formula & system & method & remark & binding energy of occupied level 15 (counted from the highest, with levels of like energy grouped) [eV] & binding energy of occupied level 16 (counted from the highest, with levels of like energy grouped) [eV] & binding energy of occupied level 17 (counted from the highest, with levels of like energy grouped) [eV] & binding energy of occupied level 18 (counted from the highest, with levels of like energy grouped) [eV] & binding energy of occupied level 19 (counted from the highest, with levels of like energy grouped) [eV] & binding energy of occupied level 20 (counted from the highest, with levels of like energy grouped) [eV] \\
\hline
gaseous Si(NMe2)(OMe)3 & name: (dimethylamino)trimethoxysilane & G0W0@ωB97X-D3(BJ)//ωB97X-D3(BJ) & not checked against measurements & 20.6 & 22.3 & 22.9 & 27.7 & 30.8 & 31.6 \\